Simulation summary

transition-state theory on rev-vdW-DF2//r²SCAN+rVV10 predicts that the reaction N-H* + benzaldehyde → N-(benzaldehyde·H)* on a-Si3N4 slab terminated by NH2 (4.3 nm⁻²) and NH (4.3 nm⁻²) (1.16 nm² periodic slab, gas held at 10 Pa) (remark: this method missed its lab check on sticking probabilities; its edge-sharing tetrahedra may be unusually reactive; one patch of a glass that a learned potential made; the slab has a lower form) has a Arrhenius activation energy of the reaction from the adsorbed state (250 °C) of 0.91 eV, a log10 of the rate constant of the reaction from the adsorbed state in s⁻¹ (250 °C) of 1.1, a log10 of the reverse rate constant in s⁻¹ (250 °C) of 1.9 and a log10 of the forward rate per site in s⁻¹, ignoring the reverse reaction (250 °C) of -5.8.
transition-state theory on rev-vdW-DF2//r²SCAN+rVV10 gives the reaction O-H* + MoO2Cl2 → O-MoO2Cl* + HCl at a full inhibitor layer of 1,2,4-triazole (bound by triazole + OH* → C2H2N3* + H2O; 2.7 per nm²) on amorphous Al2O3 with 7.2 OH per nm² (1.11 nm² cell, gas at 10 Pa) (remark: not checked against measurements; from a constrained structure, not a true saddle; one patch of a glass that a learned potential made; the slab has a lower form; with estimated vibrations) a Arrhenius activation energy of the reaction from the adsorbed state (400 °C) of 0.98 eV, a log10 of the rate constant of the reaction from the adsorbed state in s⁻¹ (400 °C) of 5.9, a log10 of the reverse rate constant in s⁻¹ (400 °C) of 11.1 and a log10 of the reaction probability per collision (400 °C) of -3.9.
transition-state theory on HSE06-D3(BJ)//r²SCAN+rVV10 predicts that the reaction [C2H3O2]* + Ru(dmbd)(CO)3 → [C2H3O2]Ru(dmbd)(CO)2* + CO (Ru(dmbd)(CO)3 = tricarbonyl(2,3-dimethylbutadiene)ruthenium) at a full inhibitor layer of acetic acid (bound by AcOH + OH* → C2H3O2* + H2O; 3.4 per nm²), less one molecule per cell, on a-SiO2 (4.1 OH/nm²) (1.45 nm² periodic slab, gas held at 10 Pa) (remark: not checked against measurements; an unconfirmed saddle; one patch of a glass that a learned potential made; the slab has a lower form; with estimated vibrations) has a Arrhenius activation energy of the reaction from the adsorbed state (250 °C) of 1.87 eV, a log10 of the rate constant of the reaction from the adsorbed state in s⁻¹ (250 °C) of -4.0, a log10 of the reverse rate constant in s⁻¹ (250 °C) of 7.6 and a log10 of the reaction probability per collision (250 °C) of -16.3.
transition-state theory on r²SCAN+rVV10 predicts that the reaction Ru(dmpd)2 → C14H21Ru* + H* (by C-H scission; Ru(dmpd)2 = bis(2,4-dimethylpentadienyl)ruthenium) at a full inhibitor layer of aniline (bound by aniline → C6H6N* + ½ H2; 1.9 per nm²) on bare Ru(0001) slab (1.57 nm² periodic slab, gas held at 10 Pa) (remark: not checked against measurements; with estimated vibrations) has a Arrhenius activation energy of the reaction from the adsorbed state (250 °C) of 0.74 eV, a log10 of the prefactor of the reaction from the adsorbed state in s⁻¹ (250 °C) of 12.3, a log10 of the rate constant of the reaction from the adsorbed state in s⁻¹ (250 °C) of 5.2, a log10 of the reverse rate constant in s⁻¹ (250 °C) of 4.3 and a log10 of the reaction probability per collision (250 °C) of -4.0.
transition-state theory on rev-vdW-DF2//r²SCAN+rVV10 predicts that the reaction HfCl4 → HfCl3* + Cl* at a full inhibitor layer of bis(dimethylamino)dimethylsilane (bound by SiMe2(NMe2)2 → SiC4H12N* + C2H6N*; 1.3 per nm²) on bare W(110) (1.48 nm² cell, gas at 10 Pa) (remark: not checked against measurements; from a constrained structure, not a true saddle; the inhibitors move aside, over an unknown barrier; the top may be a constrained point on the way into the layer; with estimated vibrations) has a Arrhenius activation energy of the reaction from the adsorbed state (250 °C) of 0.29 eV, a log10 of the rate constant of the reaction from the adsorbed state in s⁻¹ (250 °C) of 9.4, a log10 of the reverse rate constant in s⁻¹ (250 °C) of 5.2 and a log10 of the forward rate per site in s⁻¹, ignoring the reverse reaction (250 °C) of -0.6.
transition-state theory on rev-vdW-DF2//r²SCAN+rVV10 predicts that the reaction Mo(C6H6)2 → C12H11Mo* + H* (by C-H scission) at a full inhibitor layer of butanethiol (bound by BuSH → C4H9S* + ½ H2; 5.9 per nm²) on bare Mo(110) (1.54 nm² cell, gas at 10 Pa) (remark: not checked against measurements; from a constrained structure, not a true saddle; the inhibitors move aside, over an unknown barrier; with estimated vibrations) has a Arrhenius activation energy of the reaction from the adsorbed state (250 °C) of 6.63 eV and a log10 of the rate constant of the reaction from the adsorbed state in s⁻¹ (250 °C) of -52.1.
transition-state theory on r²SCAN+rVV10 predicts that the reaction O-H* + Ru(EtCp)2 → O-Ru(EtCp)* + EtCpH (Ru(EtCp)2 = bis(ethylcyclopentadienyl)ruthenium) at a full inhibitor layer of bis(dimethylamino)dimethylsilane (bound by SiMe2(NMe2)2 + H* → SiC4H12N* + C2H7N; 1.7 per nm²) on a-HfO2 (6.7 OH/nm²) (1.19 nm² periodic slab, gas held at 10 Pa) (remark: not checked against measurements; a surface atom is drawn up, over an unknown barrier; an unconfirmed saddle; one patch of a glass that a learned potential made; with estimated vibrations) has a Arrhenius activation energy of the reaction from the adsorbed state (250 °C) of 3.81 eV, a log10 of the prefactor of the reaction from the adsorbed state in s⁻¹ (250 °C) of 12.5, a log10 of the rate constant of the reaction from the adsorbed state in s⁻¹ (250 °C) of -24.2, a log10 of the reverse rate constant in s⁻¹ (250 °C) of 7.7 and a log10 of the reaction probability per collision (250 °C) of -35.9.